Computed values

cubic HfIn4Sc (F-43m) by PBEsol -> D(E) averaged from about 0.2 eV below to about 0.2 eV above EF 0.489 states/eV per atom, G_Hill 42.13 GPa, VRH-averaged elastic modulus E 108.0 GPa, C11 140.9 GPa, C12 53.62 GPa, C44 41.13 GPa
rhombohedral C3GeSi6 (R3m) by HSE06 -> D(E) averaged from about 0.2 eV below to about 0.2 eV above EF 0.143 states/eV per atom
Co3Pt (P-6m2) by BEEF-vdW -> D(E) averaged from about 0.2 eV below to about 0.2 eV above EF 0.992 states/eV per atom, average electron speed at the Fermi level 3.162 10⁵ m/s, spin polarization near EF -67.33 %, highest spin moment of any atom 1.808 μB
monoclinic AsNiTa2 (P21/m), (100)-plane biaxial strain: +2%, cell clamped out of plane by r²SCAN -> D(E) averaged from about 0.2 eV below to about 0.2 eV above EF 0.509 states/eV per atom, elastic strain energy 17.60 meV per atom, direction-averaged in-plane stress σip (positive for tension) 8.924 GPa